Computed values

compound	space group	theory	remark	formation energy [eV/atom]
tetragonal Ti₅TaSb₂	#115	mBEEF	-	-0.4
Zr2InSn	P4/mmm	HSE	-	-0.4
trigonal NiAu₃In₂	#164	PET-OMat-S (machine-learned potential)	-	-0.1
Ba3Sr	P4/mmm	LDA	-	0.0
TiIrPtNi	Pmmm	r²SCAN	-	-0.7
orthorhombic Y₄S₃O₄	#38	SevenNet-0+D3(BJ) (machine-learned potential)	-	-3.0
trigonal Mg₂Ga₂S₃Te₂	#164	MACE-MPA-0+D3(BJ) (machine-learned potential)	-	-0.9
tetragonal Ca₃Mg₂Al	#123	rev-vdW-DF2	doubtful: it includes the strain energy of another functional's geometry	-0.2
Hf2RuPd	P4/mmm	PET-OMat-S (machine-learned potential)	-	-0.7
Au2In2B	Immm	r²SCAN	-	0.3
tetragonal BaMnP	#129	HSE	doubtful: it relaxed to a cell whose proportions differ from the given one's by over 8%	-0.8
monoclinic BiScS₃	#11	GGA-PBEsol	-	-1.2